Crystal & System & Theory & Remark & N 1s BE shift from N with 3 bonded H neighbors in NH₃ vapor [eV] \\
\hline
SiO₂(101) (α-cristobalite, single SiOH: 4.9 nm⁻²) & N atom (in C7H13N2Zr; bonded to 2 H and Zr; accepting an H bond from O) of the adsorbed product of the step O-Zr(C5H5)(NMe2)2* + NH3 → O-Zr(C5H5)(NH2)(NMe2)* + HNMe2 (earlier: ZrCp(NMe2)3 binds at O-H and loses NMe2 as HNMe2), coverage = 0.61/nm2 & PBEsol ΔSCF on r2SCAN+rVV10 geometries & not checked against measurements; the product may have lower forms & -2.10 \\